Calculated properties

Formula & Case & Functional & Remark & Log10 of the defect's own diffusion coefficient in cm²/s at 300 °C (along [0-10]) \\
\hline
vacant Cu site on the (100) surface of C2/m-phase CuAl with mixed Al/Cu termination & ideally cleaved surface, lowest-energy termination, cell angle β = 125° & PBEsol + transition-state theory with r2SCAN vibrations & the same calculation in r2SCAN missed its lab check on pure metals' adatoms; this ideal face wouldn't be stable in equilibrium & -10.1 \\